Calculated properties

Formula; Case; Method; Remark; Total cross section for ionization by electron impact at 70 eV [Å²]; Total cross section for ionization by electron impact at 100 eV [Å²]; Total cross section for ionization by electron impact at 200 eV [Å²]; Total cross section for ionization by electron impact at 500 eV [Å²]; Total cross section for ionization by electron impact at 1000 eV [Å²]
gaseous MoCl(CO)5; name: pentacarbonylchloromolybdenum; binary-encounter-Bethe (BEB) theory on G0W0 levels//ωB97X-D3(BJ); not checked against measurements; 23.9; 23.8; 19.7; 12.0; 7.37
gaseous InHI2; name: hydridodiiodoindium; binary-encounter-Bethe (BEB) theory on G0W0 levels//ωB97X-D3(BJ); not checked against measurements; 15.4; 14.2; 10.7; 6.09; 3.67